Computed values

r2SCAN on r2SCAN+rVV10 geometries gives a Cl atom (bonded to Ti; Cl-Ti 2.19 Å) of intact adsorbed TiCl4 on amorphous HfO2 with 6.7 F per nm² (coverage 0.84 per nm²) (remark: one small patch, and a learned potential made the glass; the surface is metastable, as it has a lower form; a bond of the surface opens) a Bader charge of Cl (ground state) of -0.48 e, a Bader charge of Cl (with the core hole, counting its charge) of 0.10 e and an adsorbate's gain of Bader electrons with the core hole (which overstates the charge transfer) of 0.21.
r2SCAN+rVV10 predicts that the band of the torsion of CH3 bonded to N (mixed with the antisymmetric Hf-N stretch of N bonded to two C and Hf; rock of CH3 bonded to N; one mode per cell) at the reacting site before the step O-H* + O-Hf(C5H5)(NMe2)2* → (O)2Hf(C5H5)(NMe2)* + HNMe2 (earlier: HfCp(NMe2)3 binds at O-H and loses NMe2 as HNMe2) on amorphous SiO2 with 4.1 OH per nm² (1.5 nm² cell) (remark: one small patch, and a learned potential made the glass) has a share of the named motion in the band of 49 %.